DFT results

MoNiSi (112) [Pnma, No. 62] (ISPIN = 1) was studied in DFT-r2SCAN, where its E_surf equals 2.25 J/m2.
Within DFT-r2SCAN, C15 CaPt2 (100) is found to have an E_surf of 1.38 J/m2.
Within DFT-r2SCAN, KMgP [P4/nmm] is found to have a crystal density of 2.09 g/cm³, a signed distance to the hull of all other phases (positive above) of -167 meV atom⁻¹ and an atomization energy per atom of 2.79 eV atom⁻¹.
Within DFT-r2SCAN, the (111) surface of Ca3InN [Pm-3m] is found to have a workfunction of 3.38 eV.
YCu3Cr4O12 [Im-3] was studied in DFT-r2SCAN, where its maximum local magnetic moment equals 2.08 μ_B, its magnetic polarization J equals 0.00 T and its ferromagnetic stabilization energy relative to the lowest competing magnetic order equals -47 meV per magnetic atom.
Within DFT-r2SCAN, V2IrB2 (221) [Pnnm, No. 58] is found to have an E_surf of 2.83 J/m2.
Y4Ni2Zn3 [Cmmm] was studied in DFT-r2SCAN, where its crystal density equals 5.95 g/cm³, its signed distance to the hull of all other phases (positive above) equals 24 meV atom⁻¹, its atomization energy per atom equals 3.74 eV atom⁻¹ and its Fermi-level density of states equals 0.65 per eV per atom.
Within DFT-r2SCAN, Ti2Co5SiB2 [P4/mbm, No. 127] is found to have a calculated E_g of 0.00 eV.